[ωB97M-V/SMD//B3LYP-D4 with no outer waters] [Ag(NH2OH)2(H2O)]+ in water, T-shaped, singlet, ligand bound by 2 amine N, protonated at O on N ×2; ligand, in any protonation state: hydroxylamine: Wiberg bond order between silver and the ligand's amine nitrogen = 0.27
[ωB97M-V/SMD//B3LYP-D4 with no outer waters] [Ag(C2H7NO)(H2O)]+ in water, distorted T-shaped, singlet, ligand bound by 1 alcohol OH and 1 amine N, protonated at coordinated alcohol O; ligand, in any protonation state: ethanolamine: Wiberg bond order between silver and the ligand's amine nitrogen = 0.28, Wiberg bond order from Ag to the ligand's alcohol OH = 0.04, Ag–O(water) Wiberg bond order = 0.17